Computed values

| Compound | Symmetry | System | expt. | Method | Remark | Result |
|---|---|---|---|---|---|---|
| Sr$_2$SeTe | P4/nmm | - | - | r2SCAN | - | theoretical density 3.968 g/cm³; average distance from each atom to its closest neighbor 3.015 angstrom; lattice constant a 5.413 angstrom; unit cell dimension c 10.90 angstrom; ⟨d$_{NN}$⟩ (Se site, 5-fold coordination) 2.939 angstrom |
| UIrSb | F-43m | - | - | LDA | - | formation energy from the elements -0.3 eV atom⁻¹ |
| Nb2VPt | P42/mmc | spins alternating (001) planes | - | HSE06 | - | calculated E$_g$ 0.0 eV |
| dimorphite (As$_4$S$_3$) | - | -1% equibiaxial strain in (001) | - | SevenNet-0+D3(BJ) (machine-learned potential) | doubtful: it relaxed to a cell whose proportions differ from the given one's by over 8% | E$_{strained}$ − E$_{unstrained}$ 0.226 meV per atom; ⟨σ$_∥$⟩ (tension positive) -0.156 GPa |
| Hf$_2$Nb$_3$MoN$_6$ | Amm2 | - | - | PBEsol | - | density of electronic states g(E) within roughly 0.4 eV on either side of the Fermi level 0.356 states/eV per atom |
| Ca$_2$LaInS$_4$ | P2/m | -1.2% equibiaxial strain in (001) | - | PET-OMat-S (machine-learned potential) | - | E$_{strained}$ − E$_{unstrained}$ 1.786 meV per atom; ⟨σ$_∥$⟩ (tension positive) -0.912 GPa |
| C6N6O3 | P21 | at 2 GPa | - | PET-OMAD-S+D3(BJ) (machine-learned potential) | - | volume 11 Å³ per atom |
| AsS | P6$_3$/mmc | - | AsS (α, realgar, P21/c): formation enthalpy = -0.165 eV/atom (298.15 K) | MACE-MPA-0 (machine-learned potential) | doubtful: it includes the strain energy of another functional's geometry | formation energy from the elements 0.3 eV atom⁻¹ |